VASP and PySCF (embedded CASSCF) predicts that the Cr(III) impurity center in a Cs2LiScCl6 host has a ⁴A_2 → ²E transition energy of 2.369 eV, a position of the ⁴T_2g absorption band of 1.462 eV and an energy of the emitted photon of 1.135 eV.
VASP and PySCF (embedded CASSCF) predicts that Cr³⁺ in Rb2KAlF6 at P = 7 GPa has a ⁴A_2 → ²E transition energy of 2.443 eV, a ⁴T_2 Stokes shift of 0.273 eV and an energy of the emitted photon of 1.804 eV.
VASP and PySCF (embedded CASSCF) gives Cr³⁺ in K2LiAlF6 at P = 8 GPa a ⁴A_2 → ²E transition energy of 2.438 eV, a ⁴T_2 Stokes shift of 0.298 eV and an energy of the emitted photon of 1.720 eV.
embedded-cluster CASCI(3,5) on r2SCAN orbitals predicts that the Cr(III) impurity center in a Cs2NaInCl6 host has a ⁴A_2 → ²E transition energy of 1.727 eV, a position of the ⁴T_2g absorption band of 1.355 eV and an energy of the emitted photon of 1.020 eV.
Our DFT code and PySCF (periodic CASCI) predicts that Cr³⁺ in Cs2KGaF6 at P = 1 GPa has a ⁴A_2 → ²E transition energy of 1.958 eV, a ⁴T_2 Stokes shift of 0.455 eV and an energy of the emitted photon of 1.403 eV.
embedded-cluster CASCI(3,5) on r2SCAN orbitals predicts that Cr³⁺ in K2NaAlF6 at P = 7 GPa has a ⁴A_2 → ²E transition energy of 1.961 eV, a ⁴T_2 Stokes shift of 0.299 eV and an energy of the emitted photon of 1.741 eV.
embedded-cluster CASCI(3,5) on r2SCAN orbitals gives Cr³⁺ in Rb2NaScF6 at P = 3 GPa a ⁴A_2 → ²E transition energy of 1.968 eV, a position of the ⁴T_2g absorption band of 1.754 eV and an energy of the emitted photon of 1.409 eV.
embedded-cluster CASCI(3,5) on r2SCAN orbitals predicts that Cr³⁺ in Cs2KScF6 at P = 2.7 GPa has a ⁴A_2 → ²E transition energy of 1.970 eV, a ⁴T_2 Stokes shift of 0.342 eV and an energy of the emitted photon of 1.420 eV.
embedded-cluster CASCI(3,5) on r2SCAN orbitals gives Cr³⁺ in Rb2LiGaF6 at P = 1 GPa a ⁴A_2 → ²E transition energy of 1.959 eV, a position of the ⁴T_2g absorption band of 1.722 eV and an energy of the emitted photon of 1.366 eV.